Simulation summary

LAK + Boltzmann transport with a constant mean free path run on KNa2 (P63/mmc), r2SCAN structure (remark: the same calculation in r2SCAN missed its lab check; a lower, magnetic state may exist) finished: ordinary weak-field Hall coefficient at 295 K (negative if electron-like) (field along a) = -3.90 ×10⁻¹⁰ m³/C, ordinary weak-field Hall coefficient at 295 K (negative if electron-like) (field along c) = -2.00 ×10⁻¹⁰ m³/C, ordinary weak-field Hall coefficient at 295 K (negative if electron-like) (averaged over directions) = -3.27 ×10⁻¹⁰ m³/C